HSEsol predicts that C20H28Br2O4 (space group P21/c, No. 14) has a calculated bandgap of 4.98 eV.
As measured, S (Fddd) at ambient pressure has a band gap of 2.65 eV (direct). GLLB-SC predicts that S (space group P3221, No. 154) (at 0.5 GPa) has a calculated bandgap of 3.59 eV.
HSE06 predicts that Al5Ga3N8 (space group C222, No. 21) has a calculated bandgap of 3.77 eV.
MS1 predicts that CaPdSb (space group P63/mmc, No. 194) (constrained to the SrPdSb lattice) has a calculated bandgap of 0.00 eV.
PBEsol predicts that CSc2 (space group P-3m1, No. 164) has a calculated bandgap of 0.00 eV.
HSE06 predicts that YCo (space group Cmcm, No. 63) (-1% axial strain in the [100] direction) has a calculated bandgap of 0.00 eV.
M06-SX predicts that Pb3HgSe2Te2 (space group R-3m) has a calculated bandgap of 0.91 eV.
HSEsol predicts that C6Cl2Sb2S4 (space group P21/c, No. 14) has a calculated bandgap of 0.00 eV.
PBEsol predicts that B2 CaCd (space group Pm-3m, No. 221) has a calculated bandgap of 0.00 eV.
WC predicts that Bi2InS4I (space group C2/m, No. 12) ((001) plane strained biaxially by -1.5%) has a calculated bandgap of 1.21 eV.
rev-vdW-DF2 predicts that Mo3Se4Te2 (space group P3m1) has a calculated bandgap of 0.55 eV.
HSE06 predicts that YCo2NiGa4 (space group R-3m, No. 166) (-1% axial strain in the [0001] direction) has a calculated bandgap of 0.00 eV.